Computed values

Q: What does ωB97M-V//ωB97X-D3(BJ) give for the gas-phase dissociation Zr(SiMe3)(OMe)3 → Zr(SiMe3)(OMe)2 + OCH3 (remark: not checked against measurements)?
A: The bond dissociation energy D_0 is 5.16 eV.